First-principles data

Formula; Symmetry; Case; Method; Remark; Result
(10-14) Re6Ba2S11 surface; R-3c; S termination above S, Re and S, from the bulk band edges; hybrid DFT (HSE06); -; CBM depth below vacuum 2.75 eV
BaAs2O6; C2/c; -; DFT (r2SCAN); -; "d_NN(As–O) 1.65 Å; d_NN(Ba–O) 2.70 Å"
(110) Bi2P4O13 surface; C2/c; 2 O termination above Bi2O4, from the bulk band edges; DFT (r2SCAN); -; ionisation energy 8.05 eV
Hf3O3N2; Cmcm; chromium replacing hafnium (Cr(Hf)), Wyckoff position 8f (0, 0.14, 0.56); r2SCAN with HSE06 band edges; -; "no. of unpaired electrons for defect charge +2 0.00; no. of unpaired electrons for defect charge +1 1; no. of unpaired electrons for defect charge 0 2; no. of unpaired electrons for defect charge -1 3; no. of unpaired electrons for defect charge -2 4"
Ga2SrGe2O8; P21/c; thulium replacing strontium (Tm(Sr)), under the most favorable growth conditions for the defect; r2SCAN with HSE06 band edges; further charges may be stable; formation energy E_f of the defect with charge +1 for a Fermi level at the top of the valence band -1.79 eV
YCuSe2; C2/m; (201) surface, ending in CuSe over Y, from the bulk band edges; hybrid DFT (HSE06); -; CBM depth below vacuum 3.09 eV
2H-WSe2; P63/mmc; vacancy–chlorine defect pair (V(W)–Cl(Se)); DFT (r2SCAN); -; "binding energy E_b for Cl(Se)[+] + V(W)[-] ⇌ (Cl(Se)-V(W))[0] (isolated defects minus complex) 1.61 eV; binding energy E_b for Cl(Se)[+] + V(W)[2-] ⇌ (Cl(Se)-V(W))[-] (isolated defects minus complex) 1.99 eV"
TiSc2CaO6; R3; interstitial hydrogen (H(i)); r2SCAN with HSE06 band edges; -; "donor level (0/+) above E_v 4.10 eV; donor level (0/+) below E_c 1.11 eV; acceptor level (-/0) above E_v 4.24 eV; acceptor level (-/0) below E_c 0.97 eV"
(31-1) Sn2Hf3S8 surface; C2/m; S termination above S and Hf, from the bulk band edges; hybrid DFT (HSE06); -; ionisation energy 5.81 eV
(100) SnF4 surface; I41/amd; F termination above SnF2; DFT (r2SCAN); -; "energy of occupied surface states above the valence band maximum 0.45 eV; half the trace of the surface stress tensor (tensile positive) -1.1 N/m"
ZnSeO3; Pnma; carbon replacing oxygen (C(O)), on the 8d position, fractional coordinates 0.19, 0.08, 0.37; hybrid DFT (HSE06); further charges may be stable; "double acceptor level (2-/-) above E_v 2.83 eV; double acceptor level (2-/-) below E_c 2.35 eV"
GeAsSe; Pnna; chlorine replacing selenium (Cl(Se)); hybrid DFT (HSE06); -; "ZPL (h⁺ capture at q = 0) 1.58 eV; reorganisation energy λ for hole capture by a centre of charge 0 0.62 eV; avg. phonon energy (h⁺ capture at q = 0) 16 meV; lower bound on the HR factor for hole capture at charge 0 39.9; classical barrier for nonradiative hole capture in charge state 0 0.37 eV; E_em (radiative h⁺ capture, initial charge 0) 0.96 eV"
CuAlTe0.5Se1.5; I-42d; random alloy; r2SCAN+rVV10; -; "average Cu–Te nearest-neighbor distance 2.54 Å; average Cu–Se nearest-neighbor distance 2.42 Å; average Al–Te nearest-neighbor distance 2.59 Å; average Al–Se nearest-neighbor distance 2.41 Å"
skutterudite CoAs3; -; self-trapped hole; DFT (r2SCAN); no self-trapped carrier was found; self-trapping energy E_ST 0.00 eV
stannite-type ZnCu2GeS4; -; interstitial hydrogen (H(i)), under the most favorable growth conditions for the defect; r2SCAN with HSE06 band edges; -; energy of defect formation with the Fermi level at the gap centre 1.85 eV
(101) AlPtCa surface; Pnma; Ca termination above Pt; DFT (r2SCAN); -; half the trace of the surface stress tensor (tensile positive) 1.3 N/m